DFT results

Compound; Space group; Functional; Result
HfK₂Se₃; No. 12; r²SCAN+rVV10; "hole eff. mass (2° from a) 0.43 m0; b-axis hole effective mass 1.2 m0; hole effective mass at 2° from the c* axis 6.7 m0"
SnZr₈; No. 139; r²SCAN; "intraband plasma frequency 3.04 eV; root-mean-square Fermi velocity 2.88 ×10⁵ m/s; product of resistivity and mean free path 16.8 ×10⁻¹⁶ Ω m²; plasma frequency along the direction where it is lowest 2.88 eV; largest principal plasma frequency 3.11 eV; product of bulk resistivity and mean free path (ρ0λ) along the optimal axis 16.4 ×10⁻¹⁶ Ω m²"
Cr₃W; No. 225; r²SCAN; "density of states at the Fermi energy including spin-orbit interaction 0.17 per eV per atom; binding energy per atom relative to free atoms (SOC included) 4.38 eV per atom"
PtBi₂LiO₆; No. 14; r²SCAN; "partial DOS of Bi 6s states at EF per eV and Bi atom 0.20; partial DOS of Bi 6p states at EF per eV and Bi atom 0.081; partial DOS of Pt 5d states at EF per eV and Pt atom 0.89; partial DOS of O 2p states at EF per eV and O atom 0.44"
MnBrF; No. 11; r²SCAN+U+rVV10; me* 0.42 m0
C₈H₁₀Br₂Cl₄N₆O₂Pd; No. 2; r²SCAN+rVV10; "electron m* at 25° relative to [11̄1̄] 28 m0; electron m* at 19° relative to [110] 45 m0"
C12H10Br2CdN4S2; C2/c; r²SCAN+rVV10; bulk modulus 21 GPa
PaPb₂Ba₃O₉; No. 164; r²SCAN; "Pa 6d electron count per atom (filled states) 1.7; band center ε_6d − EF of occupied Pa states -5.01 eV; Pa 5f electron count per atom (filled states) 1.6; band center ε_5f − EF of occupied Pa states -3.87 eV; O 2p electron count per atom (filled states) 4.9; band center ε_2p − EF of occupied O states -3.86 eV"